- C28H36S2 in P-1: r2SCAN+rVV10 shifted to the HSE06 gap refractive index at 589 nm at 45° to the c axis 1.62, index of refraction at 44° to the b-axis for a wavelength of 589 nm 1.92, principal refractive index at 589 nm (35° from a) 2.18
- ordered W0.25Mo0.75Se2 in P-6m2: r2SCAN+rVV10 shifted to the HSE06 gap refractive index for 589 nm light polarised normal to the c axis 4.73, index of refraction along c at a wavelength of 589 nm 3.39